Simulation summary

Calculations on Hf_Ta⁰ (site 1 of 2) in HfTa3C4 (R-3m) (supercell size: 32 atoms, reference: pure elements) with DFT (PBE) yield a defect formation enthalpy ΔH_f of -0.70 eV.
With PET-OMAD-S (machine-learned potential), we obtain for V_Cd⁰ in CdHg2Te3 (P3m1) (supercell size: 24 atoms, reference: pure elements) a defect formation enthalpy ΔH_f of 2.15 eV.
Calculations on V_Ti⁰ in TiMoCoAl5 (P4/mmm) (supercell size: 32 atoms, reference: pure elements) with DFT-LDA (remark: doubtful: it includes the strain energy of another functional's geometry) yield a defect formation enthalpy ΔH_f of 2.48 eV.
Calculations on V_Al⁰ (site 1 of 2) in In2GaAl3P6 (Cm) (supercell size: 36 atoms, reference: pure elements) with DFT (PBE) yield a defect formation enthalpy ΔH_f of 4.90 eV.